Simulation summary

r2SCAN on HSE06 geometries run on monoclinic zirconium dioxide, complex of Mg replacing Zr and C replacing O (Mg_{Zr}–C_{O}), charge +1, spin 1/2, on the O site with 3 Zr at a mean 2.09 Å, about C1 symmetry, nucleus: O with 1 C at 1.36 Å and 2 Zr at 2.11 to 2.43 Å, 1.36 Å from the atom with the most spin (remark: this charge is never the stable one) finished: quadrupole coupling eQVzz/h of ¹⁷O = -7.43 MHz, net spin on the atom (in its Voronoi cell) = 0.101 electrons
HSE run on monoclinic hafnia, Rh in an interstitial position (Rh_{i}), charge 0, spin 1/2, about C1 symmetry, nucleus: O with 3 Hf at 2.10 to 2.14 Å and 1 Rh at 2.22 Å, 2.22 Å from the atom with the most spin (remark: this charge is never the stable one; the sign means little, as η is near 1) finished: quadrupole coupling eQVzz/h of ¹⁷O = 2.50 MHz, field-gradient asymmetry η = 0.90
r2SCAN on HSE06 geometries run on ordered Hf0.5Zr0.5O2 (space group Pc), complex of Sr replacing Hf and F replacing O (Sr_{Hf}–F_{O}), polar orthorhombic phase, Hf and Zr in alternate (001) planes, charge 0, spin 1/2, on the O site with 2 Hf and 1 Zr at a mean 2.11 Å, about C1 symmetry, nucleus: O with 1 Hf at 2.01 Å, 1 Zr at 2.14 Å, 1 O at 2.26 Å and 1 Sr at 2.52 Å, 2.26 Å from the atom with the most spin (remark: this charge is never the stable one; the defect's images may have set the spin's place) finished: quadrupole coupling eQVzz/h of ¹⁷O = -6.82 MHz, net spin on the atom (in its Voronoi cell) = 0.437 electrons
r2SCAN on HSE06 geometries run on corundum (aluminum oxide), Rh replacing Al (Rh_{Al}), charge +1, spin 1/2, about C1 symmetry, nucleus: O with 3 Al at 1.86 to 2.01 Å and 1 Rh at 1.95 Å, 1.95 Å from the atom with the most spin finished: quadrupole coupling eQVzz/h of ¹⁷O = -4.67 MHz, net spin on the atom (in its Voronoi cell) = 0.066 electrons